{"formula": "Cu2FeAlO4", "sg": "#166", "xc": "r²SCAN+U", "total magnetic moment per atom [Bohr magnetons per atom]": 0.00}